Simulation summary

Compound	Symmetry	Case	Method	Remark	Calculated widest band gap in the vicinity of the Fermi level [eV]	Calculated highest occupied to lowest unoccupied eigenvalue gap [eV]	experiment
alpha-silver gallium oxide	-	point defect Ti_Ag, 1 out of 7	SCAN+rVV10	doubtful: the moment doesn't fit the electron count, so bands are partly filled on this k-mesh	0.684	0.000	undoped AgGaO2 (α, delafossite, R-3m): band gap 2.38 eV
Ba₄Zr₃O₁₀	I4/mmm	point defect Br_O (site 3 of 4), 1 out of 20	HSE	-	4.451	0.000	-
Y₂Sc₃In₂N₇	R3m	point defect S_N (site 3 of 7), 1 out of 21	HSE	-	1.503	0.000	-
thortveitite-type In2Ge2O7	C2/m	Zr substituting for In, 1 in 6	GGA-PBEsol	-	2.044	0.000	undoped In2Ge2O7 (C2/m): band gap 4.43 eV